Within LAK on r2SCAN geometries, an O atom (bonded to 2 In, 1 Ga and 1 Zn; 2.80 Å from the defect) at interstitial H (charge -1; as a hydroxyl; nearest metals Ga at 2.5 Å, Ga at 2.7 Å, In at 2.7 Å, Zn at 2.7 Å and Ga at 2.8 Å) in InGaZnO4 in the amorphous phase (remark: such values missed their lab check; a learned potential made the glass; it may ionize in a larger cell; metals trap two of the electrons, and in HSE06 such forms are almost never as stable as charge +1; includes a lasting rearrangement of the glass) is found to have a NQCC C_Q for ¹⁷O of -1.92 MHz.